Computed values

According to DFT-HSE06, InGa4P5 (R3m) has a theoretical band gap of 2.0 eV.

According to rMGGAC, PtZrGe (#216) has a theoretical band gap of 1.2 eV.

According to DFT-HSE06, MoRh3Zn2 (P4/mmm) has a theoretical band gap of 0.0 eV.

At the HSE06+D3 level, CH4 (#217) shows a theoretical band gap of 9.5 eV.

According to DFT-HSE06, CaPb3Ga4O10 (P1) has a theoretical band gap of 2.7 eV.

According to DFT-PBEsol, InSc2YN4 (#25) ((010)-plane biaxial strain: -2%) has a theoretical band gap of 0.6 eV.

According to DFT (LDA), Ru3Nb2Sc (#123) (in the unit cell of YNb2Ru3) has a theoretical band gap of 0.0 eV.

According to SCAN, cubic antiperovskite SnSr3O (+0.8% uniaxial strain parallel to [001]) has a theoretical band gap of 0.0 eV.